Calculated properties

monoclinic ZrO2, W_i by HSE06 (remark: a lower state may be missing; spin-orbit coupling matters here, and is left out; less sure for a partly filled d or f shell; an unsure finite-size correction; the host's gap may be too narrow; this method missed its lab check) => (+6/+5) level relative to the valence band maximum 1.17 eV, (+6/+5) level's depth below the conduction band minimum 4.10 eV
Ti(CH3C(CH2)CH3)Cl3(ads) on Al3Ti(110) (Al termination) by rev-vdW-DF2 => d(Ti_ads–Al_surf), shortest 2.74 Å, shortest adsorbate-surface Ti-Ti bond length 2.74 Å, d(C_ads–Al_surf), shortest 2.09 Å, d(Cl_ads–Al_surf), shortest 2.33 Å, length of the Ti–C bond in the adsorbed state 2.42 Å, longest carbon-carbon bond length in the adsorbate 1.55 Å